Within HISS, silicon-site niobium in beta-silicon nitride (total magnetic moment 0 μB for q = -3 and 1 μB for q = -4, metastable configuration at q = -3) (remark: one charge is never the lowest (negative U); an unsure charge correction; such values missed their lab check) is found to have an emission width at 0 K (hole capture at charge -4) of 0.54 eV.